Formula	Space group	Method	Result
Heusler Ni₂NbAl	-	DFT (r2SCAN)	ħω_p (intraband, unscreened) 3.89 eV; position of the lowest plasmon resonance 16.30 eV; opaque-surface solar absorptance α_sol 48 %; visible light transmittance of a 10 nm film 24 %; interband ε2 averaged over 800–2500 nm 28
Ti₄C₃S	P6₃/mmc, #194	DFT (r2SCAN)	ħω_p (intraband, unscreened) 2.08 eV; position of the lowest plasmon resonance 12.23 eV; opaque-surface solar absorptance α_sol 48 %; visible light transmittance of a 10 nm film 34 %; spectral extent of optical hyperbolicity 0.00 eV; interband ε2 averaged over 800–2500 nm 38